Calculated properties

transition-state theory on RPBE with PBEsol's prefactor run on lone copper adatom at a B step on Cu(111) whose edge has tungsten in every second site (remark: the same calculation in r2SCAN+rVV10 missed its lab check on barriers; the added element's arrangement is assumed) finished: interlayer mass-transport rate per path, hopping mechanism, downward, at 25 °C = 2.6e+10 s⁻¹, interlayer mass-transport rate per path, hopping mechanism, downward, at 100 °C = 6.4e+10 s⁻¹
transition-state theory on r2SCAN+rVV10 with PBEsol's prefactor run on a single Rh adatom at an A step (with a square microfacet), with Si in every second site of its edge, of Rh(111) (remark: this method missed its lab check on barriers; the adatom is metastable, as it's lower once it enters or rearranges the surface; the slab's magnetism may be an artefact; the added element's arrangement is assumed) finished: interlayer mass-transport rate per path, hopping mechanism, downward, at 25 °C = 68 s⁻¹, interlayer mass-transport rate per path, hopping mechanism, downward, at 100 °C = 9500 s⁻¹, interlayer mass-transport rate per path, hopping mechanism, downward, at 250 °C = 2.7e+06 s⁻¹, interlayer mass-transport rate per path, hopping mechanism, downward, at 400 °C = 6e+07 s⁻¹